DFT results

GaAlAs2 (P-4m2) with Zn on 6.25% of the Al sites (6.8×10²⁰ cm⁻³), ordered alloy, periodic array of neutral dopants, at the undoped r2SCAN lattice, no spin-orbit coupling; TASK on r²SCAN geometries (remark: not checked against measurements); Γ-valley energy relative to the conduction band minimum in the undoped host 0.160 eV; Gamma-valley energy shift with respect to the CB edge due to doping -0.003 eV; energy of the conduction valley at 0.94 of the way from Γ to M relative to the band edge in the undoped host 0.352 eV; change on doping in the energy of the conduction valley at 0.94 of the way from Γ to M relative to the band edge 0.022 eV
Si-doped GaAlAs2 (P-4m2, 3.12% of As sites substituted, 6.8×10²⁰ cm⁻³), non-SOC calculation, ordered alloy host at its undoped r2SCAN lattice constants, periodic neutral impurity array; LAK on r²SCAN geometries (remark: not checked against measurements); Γ-valley energy relative to the conduction band minimum in the undoped host 0.143 eV; Gamma-valley energy shift with respect to the CB edge due to doping 0.010 eV; energy of the conduction valley at 0.94 of the way from Γ to M relative to the band edge in the undoped host 0.248 eV; change on doping in the energy of the conduction valley at 0.94 of the way from Γ to M relative to the band edge -0.012 eV
GaAlAs2 (P-4m2) with Se on 3.12% of the As sites (6.8×10²⁰ cm⁻³), ordered alloy, periodic array of neutral dopants, at the undoped r2SCAN lattice, no spin-orbit coupling; HSE06 on r²SCAN geometries (remark: not checked against measurements); Γ-valley energy relative to the conduction band minimum in the undoped host 0.051 eV; Gamma-valley energy shift with respect to the CB edge due to doping -0.013 eV; energy of the conduction valley at 0.94 of the way from Γ to M relative to the band edge in the undoped host 0.254 eV; change on doping in the energy of the conduction valley at 0.94 of the way from Γ to M relative to the band edge 0.035 eV